DFT results

With RPBE//r2SCAN+rVV10, we obtain for the etch step (*N)SiF3 + HF(g) + NH3(g) → *NH + NH3(g) + SiF4(g) (HF breaking the last Si-N back bond, with NH3 as the proton's relay; once the site has reacted with 2 HF) on amorphous Si3N4 surface bearing 4.3 fluorine atoms and 4.3 NH groups per square nanometer (at the Si that starts bonded to F at 1.57, F at 1.58, F at 1.58 and N at 1.67 Å, whose 1.67 Å bond breaks, 1.16 nm² cell) (remark: not checked against measurements; one patch of a glass that a learned potential made; one site of one small amorphous model; the surface is metastable, as it has a lower form) a coadsorption energy E_coads of both reactant molecules (negative = bound) of -0.60 eV.

Calculations on the etch step (*O)Si(CH3)3 + HF(g) + HF(g) → *OH + HF(g) + SiF(CH3)3(g) (HF breaking the last Si-O back bond, with a second HF as the proton's relay) on α-cristobalite SiO2(101) with 2.4 OSiMe3 and 2.4 OH per nm² (1.63 nm² cell) with r2SCAN+rVV10 (remark: not checked against measurements) yield a coadsorption energy of the two molecules before reaction (negative = bound) of -1.39 eV, a reaction energy from the separated reactants to the separated products of -0.43 eV, a reaction energy to the adsorbed products, referenced to the separated reactants, excluding desorption of -1.29 eV and a desorption energy (E_des) of both product molecules of 0.86 eV.

Calculations on the etch step *Al + *OH + HCl(g) + H2O(g) → *Al-Cl + H2O(g) + H2O(g) (HCl turning OH into H2O, with H2O as the proton's relay) on a-Al2O3 with 7.2 OH/nm² (1.11 nm² cell) with rev-vdW-DF2//r2SCAN+rVV10 (remark: not checked against measurements; one patch of a glass that a learned potential made; the surface is metastable, as it has a lower form) yield a coadsorption energy of the two molecules before reaction (negative = bound) of -1.39 eV.

Calculations on the etch step (*Si)3SiF + HF(g) + NH3(g) → (*Si)2SiF2 + *SiH + NH3(g) (HF breaking the Si-Si back bond, with NH3 as the proton's relay) on Si(111) with one H bonded to every outermost Si atom (1.15 nm² cell) with RPBE//r2SCAN+rVV10 (remark: not checked against measurements) yield a coadsorption energy of the two molecules before reaction (negative = bound) of -0.50 eV, a reaction energy from the separated reactants to the separated products of -0.04 eV, a reaction energy to the adsorbed products, referenced to the separated reactants, excluding desorption of 0.26 eV and a product desorption energy of -0.30 eV.

With HSE06-D3(BJ)//r2SCAN+rVV10, we obtain for the etch step *InF + *O + HF(g) + H2O(g) → *InF-F + *O-H + H2O(g) (HF splitting its H-F bond over InF and O, with H2O as the proton's relay) on In2O3(111) (bixbyite, fluorinated, 3.4 bridging F/nm²) (at a site with one In that starts bonded to O at 2.15, O at 2.16, O at 2.20, O at 2.25, O at 2.27 and F at 2.28 Å, 1.78 nm² cell) (remark: not checked against measurements) a coadsorption energy E_coads of both reactant molecules (negative = bound) of -2.15 eV.

With rev-vdW-DF2//r2SCAN+rVV10, we obtain for the etch step (*Ge)(*GeH)GeF2 + HF(g) + H2O(g) → (*Ge)GeF3 + *GeH2 + H2O(g) (HF breaking the Ge-Ge chain bond, with H2O as the proton's relay; once the site has reacted with 1 HF) on Ge(110), with one H on each top Ge atom (1.36 nm² cell) (remark: not checked against measurements) a coadsorption energy E_coads of both reactant molecules (negative = bound) of -0.89 eV, a reaction energy from separated reactants to separated products of 0.15 eV, an E(adsorbed products) − E(separated reactants) of -0.10 eV and a desorption energy of the gas-phase product of 0.25 eV.

Calculations on the etch step *In + *OH + HF(g) + H2O(g) → *In-F + H2O(g) + H2O(g) (HF turning OH into H2O, with H2O as the proton's relay, with its F going to In) on a-InGaZnO4 with 6.9 OH/nm² (1.16 nm² cell) with r2SCAN+rVV10 (remark: not checked against measurements; one patch of a glass that a learned potential made; the surface is metastable, as it has a lower form) yield a coadsorption energy of the two molecules before reaction (negative = bound) of -1.74 eV, a reaction energy from the separated reactants to the separated products of -0.44 eV, a reaction energy to the adsorbed products, referenced to the separated reactants, excluding desorption of -1.77 eV and a desorption energy (E_des) of both product molecules of 1.33 eV.

Calculations on the etch step *GaF2 + *N + HF(g) + HF(g) → *GaF2-F + *N-H + HF(g) (HF splitting its H-F bond over GaF2 and N, with a second HF as the proton's relay) on GaN(0001), with three F for every four top Ga atoms (1.05 nm² cell) with rev-vdW-DF2//r2SCAN+rVV10 (remark: not checked against measurements; the polar slab has an unscreened field) yield a coadsorption energy of the two molecules before reaction (negative = bound) of -2.10 eV.

With ωB97M-V//r2SCAN+rVV10, we obtain for the etch step (*Ge)2(*SiH)Ge(OH) + H2O(g) + H2O(g) → (*Ge)2Ge(OH)2 + *SiH2 + H2O(g) (H2O breaking the Ge-Si dimer bond, with a second H2O as the proton's relay) on H-terminated Si0.5Ge0.5(100)-(2×1) surface with one H per dimer atom (1.22 nm² cell) (remark: not checked against measurements; one random arrangement of the alloy) a coadsorption energy of the two molecules before reaction (negative = bound) of -0.86 eV, a reaction energy from the separated reactants to the separated products of -0.50 eV, a reaction energy to the adsorbed products, referenced to the separated reactants, excluding desorption of -0.73 eV and a product desorption energy of 0.23 eV.